Formula, System, Method, Result
Rh(111) with C at the transition state for inward diffusion, "C coverage 1.8 × 10¹⁴ cm⁻², lowest-energy adsorption site ↔ lowest-energy subsurface site no deeper than 2.15 Å", rev-vdW-DF2, maximum displacement of the host atoms 1.15 Å; host-lattice distortion energy E_dist 1.99 eV
Ru(0001) with N at the transition state for inward diffusion, "3 N adatoms per cell (5.2 per nm²), the least tightly bound one between its lowest-energy adsorbed and absorbed (up to 2.15 Å deep) states, the rest staying on the surface", rev-vdW-DF2, largest shift in a host atom's position caused by all nitrogen atoms in the cell 0.84 Å; elastic energy stored in the cell's host lattice by all its nitrogen atoms 2.44 eV